Computed values

Task: estimate the LAK on r2SCAN geometries result for a Zn atom (bonded to 4 O; 3.40 Å from the defect) at interstitial H (charge -1; as a hydroxyl; nearest metals Zn at 2.4 Å, In at 2.5 Å, In at 2.5 Å, In at 2.6 Å and Ga at 2.9 Å) in amorphous InGaZnO4 of low density (5.53 g/cm³) (remark: such values missed their lab check; a learned potential made the glass; it may ionize in a larger cell; metals trap two of the electrons, and in HSE06 such forms are almost never as stable as charge +1).
Answer: nuclear quadrupole coupling constant C_Q of ⁶⁷Zn 23.6 MHz

Task: estimate the LAK on r2SCAN geometries result for a Zn atom (bonded to 5 O; 2.59 Å from the defect) at interstitial H (charge +1; as a hydroxyl; nearest metals Ga at 2.4 Å, Zn at 2.6 Å, Zn at 2.8 Å, Ga at 2.8 Å and In at 3.0 Å) in amorphous phase of In-Ga-Zn-O with 1:1:2 cation stoichiometry (remark: such values missed their lab check; a learned potential made the glass).
Answer: nuclear quadrupole coupling constant C_Q of ⁶⁷Zn -20.7 MHz

Task: estimate the LAK on r2SCAN geometries result for a Zn atom (bonded to 4 O; 3.80 Å from the defect) at an O vacancy holding one H (charge -1; as H on metal; the missing O was bonded to 1 Ga and 3 Zn; nearest metals Ga at 1.7 Å, Zn at 2.0 Å, Zn at 2.5 Å, Zn at 2.6 Å and Zn at 3.3 Å) in amorphous In-Ga-Zn oxide (In:Ga:Zn = 1:1:4) (remark: such values missed their lab check; a learned potential made the glass; it may ionize in a larger cell; metals trap two of the electrons, and in HSE06 such forms are almost never as stable as charge +1; includes a lasting rearrangement of the glass).
Answer: nuclear quadrupole coupling constant C_Q of ⁶⁷Zn 18.4 MHz

Q: What does HSE06 on r2SCAN geometries give for a Zn atom (bonded to 4 O; 2.99 Å from the defect) at an O vacancy (charge +2; the missing O was bonded to 2 In and 2 Zn; nearest metals Zn at 1.8 Å, Zn at 2.4 Å, In at 2.6 Å, Zn at 2.6 Å and In at 2.7 Å) in non-crystalline In-Zn oxide of metal composition In:Zn = 1:3 (remark: such values missed their lab check; a learned potential made the glass)?
A: The nuclear quadrupole coupling constant C_Q of ⁶⁷Zn is 19.0 MHz.

Q: What does LAK on r2SCAN geometries give for a Zn atom (bonded to 4 O; 3.88 Å from the defect) at interstitial H (charge +1; as a hydroxyl; nearest metals Zn at 2.2 Å, Ga at 2.5 Å, In at 2.7 Å, In at 2.7 Å and In at 2.7 Å) in amorphous In-Ga-Zn oxide (In:Ga:Zn = 5:1:3) (remark: such values missed their lab check; a learned potential made the glass; the structure isn't a minimum in HSE06)?
A: The nuclear quadrupole coupling constant C_Q of ⁶⁷Zn is 18.6 MHz.

Task: estimate the LAK on r2SCAN geometries result for a Zn atom (bonded to 4 O at 1.89 to 2.06 Å) in amorphous Ga-Zn oxide (Ga:Zn = 1:5) (defect-free, quenched sample 1) (remark: such values missed their lab check; a learned potential made the glass).
Answer: nuclear quadrupole coupling constant C_Q of ⁶⁷Zn -27.3 MHz

Q: What does LAK on r2SCAN geometries give for a Zn atom (with a share of the trapped electrons; neighbours O at 1.97, 2.04 and 2.07 Å; nearest metal Zn at 2.50 Å; 3.55 Å from the defect) at interstitial H (charge -1; as a hydroxyl; nearest metals Ga at 2.3 Å, Zn at 2.4 Å, Zn at 2.5 Å, Zn at 2.6 Å and Zn at 2.6 Å) in amorphous In-Ga-Zn oxide (In:Ga:Zn = 1:3:6) (remark: such values missed their lab check; a learned potential made the glass; metals trap two of the electrons, and in HSE06 such forms are almost never as stable as charge +1; includes a lasting rearrangement of the glass)?
A: The nuclear quadrupole coupling constant C_Q of ⁶⁷Zn is 14.3 MHz and the EFG tensor asymmetry is 0.85.

Task: estimate the HSE06 on r2SCAN geometries result for a Zn atom (bonded to 4 O at 1.95 to 2.00 Å) (the higher in coupling of 2 such) in non-crystalline In-Zn oxide of metal composition In:Zn = 1:2 (defect-free, quenched sample 1) (remark: such values missed their lab check; a learned potential made the glass; the sign means little, as η is near 1).
Answer: nuclear quadrupole coupling constant C_Q of ⁶⁷Zn 10.9 MHz

Q: What does LAK on r2SCAN geometries give for a Zn atom (bonded to 4 O; 3.89 Å from the defect) at an O vacancy (charge 0; the missing O was bonded to 2 In and 1 Ga; nearest metals Ga at 1.6 Å, In at 1.9 Å, In at 2.6 Å, Zn at 2.7 Å and Zn at 2.9 Å) in amorphous phase of In-Ga-Zn-O with 2:1:1 cation stoichiometry (remark: such values missed their lab check; a learned potential made the glass)?
A: The nuclear quadrupole coupling constant C_Q of ⁶⁷Zn is -25.0 MHz.

Task: estimate the LAK on r2SCAN geometries result for a Zn atom (with a share of the trapped electrons; neighbours O at 2.01, 2.04 and 2.08 Å; nearest metal Zn at 2.50 Å; 1.87 Å from the defect) at an O vacancy holding one H (charge -1; as H on metal; the missing O was bonded to 4 Zn; nearest metals Zn at 1.6 Å, Zn at 1.8 Å, Zn at 1.9 Å, Zn at 2.1 Å and Zn at 2.9 Å) in non-crystalline Ga-Zn oxide of metal composition Ga:Zn = 1:2 (remark: such values missed their lab check; a learned potential made the glass; it may ionize in a larger cell; metals trap two of the electrons, and in HSE06 such forms are almost never as stable as charge +1).
Answer: nuclear quadrupole coupling constant C_Q of ⁶⁷Zn -17.2 MHz and EFG tensor asymmetry 0.88

Q: What does r2SCAN give for a Zn atom (bonded to 4 O at 1.91 to 1.97 Å) in amorphous phase of In-Ga-Zn-O with 5:1:6 cation stoichiometry (defect-free, quenched sample 2) (remark: such values missed their lab check; a learned potential made the glass)?
A: The nuclear quadrupole coupling constant C_Q of ⁶⁷Zn is -16.5 MHz and the EFG tensor asymmetry is 0.82.

Task: estimate the r2SCAN result for a Zn atom (bonded to 4 O; 3.95 Å from the defect) at an O vacancy holding one H (charge +1; as H on metal; the missing O was bonded to 4 Zn; nearest metals Zn at 2.0 Å, Zn at 2.1 Å, Zn at 2.2 Å, Zn at 2.6 Å and Zn at 3.6 Å) in amorphous In-Zn oxide (In:Zn = 1:5) (remark: such values missed their lab check; a learned potential made the glass; includes a lasting rearrangement of the glass).
Answer: nuclear quadrupole coupling constant C_Q of ⁶⁷Zn -21.1 MHz and EFG tensor asymmetry 0.84

Q: What does HSE06 on r2SCAN geometries give for a Zn atom (bonded to 5 O; to 4 O without the defect; 2.36 Å from the defect) at interstitial H (charge -1; as a hydroxyl; nearest metals Zn at 2.4 Å, Zn at 2.4 Å, Ga at 2.5 Å, Zn at 2.6 Å and Ga at 2.8 Å) in amorphous phase of In-Ga-Zn-O with 4:2:3 cation stoichiometry (remark: such values missed their lab check; a learned potential made the glass; it may ionize in a larger cell; metals trap two of the electrons, and in HSE06 such forms are almost never as stable as charge +1; the sign means little, as η is near 1)?
A: The nuclear quadrupole coupling constant C_Q of ⁶⁷Zn is 32.7 MHz.

Q: What does HSE06 on r2SCAN geometries give for a Zn atom (bonded to 4 O at 1.94 to 2.10 Å) in amorphous In-Zn oxide (In:Zn = 1:1) (defect-free, quenched sample 3) (remark: such values missed their lab check; a learned potential made the glass; the sign means little, as η is near 1)?
A: The nuclear quadrupole coupling constant C_Q of ⁶⁷Zn is 24.4 MHz.

Q: What does HSE06 on r2SCAN geometries give for a Zn atom (neighbours O at 1.94, 1.95 and 2.03 Å; H at 1.61 Å; nearest metal Ga at 3.05 Å; 1.61 Å from the defect) at an O vacancy holding one H (charge +1; as H on metal; the missing O was bonded to 2 Ga and 1 Zn; nearest metals Zn at 1.9 Å, Ga at 2.1 Å, Ga at 2.2 Å, Ga at 3.2 Å and Zn at 3.2 Å) in amorphous Ga-Zn oxide (Ga:Zn = 1:1) (remark: such values missed their lab check; a learned potential made the glass)?
A: The nuclear quadrupole coupling constant C_Q of ⁶⁷Zn is -18.3 MHz and the EFG tensor asymmetry is 0.81.

Task: estimate the LAK on r2SCAN geometries result for a Zn atom (bonded to 5 O; 3.30 Å from the defect) at interstitial H (charge -1; as H on metal; nearest metals Ga at 1.6 Å, In at 2.2 Å, Zn at 3.2 Å, Zn at 3.3 Å and Zn at 3.3 Å) in amorphous phase of In-Ga-Zn-O with 3:1:2 cation stoichiometry (remark: such values missed their lab check; a learned potential made the glass; usually not the lowest form at this charge; the sign means little, as η is near 1).
Answer: nuclear quadrupole coupling constant C_Q of ⁶⁷Zn -10.3 MHz